rhombohedral CdSnF6 in R-3 by GGA-PBE -> ε(0) 5.7
monoclinic ordered Sc0.5Al0.5N in C2/m, under biaxial strain of +1.6% in the (010) plane by GGA-PBEsol -> ε(0) 54.2
tetragonal Sr2ZrTiO6 in I4/m, -1% [001] uniaxial strain by r²SCAN -> ε(0) 80.8
trigonal YScInN3 in P3m1, sheared by +4.5% between the [11-20] and [1-100] axes by GGA-PBE -> ε(0) 52.8